Calculated properties

Within HSE06 with spin-orbit coupling, RbNaCu2Te2 (P-3m1) is found to have an Eg,dir − Eg (HSE06+SOC) of 0.00 eV and a HSE06 band gap reduction due to spin-orbit coupling of 0.19 eV.